When a 5-layer stack of WS2 in AbA BaB CbC BcB CbC stacking (sites lettered from the bottom, anions in capitals) is calculated with optB86b-vdW (remark: not checked against measurements), the mean electrostatic potential at layer 2's atoms minus layer 1's (from the bottom) is 7.9 mV, the mean electrostatic potential at layer 3's atoms minus layer 2's (from the bottom) is 57.0 mV, the mean electrostatic potential at layer 4's atoms minus layer 3's (from the bottom) is -0.3 mV and the mean electrostatic potential at layer 5's atoms minus layer 4's (from the bottom) is -7.2 mV.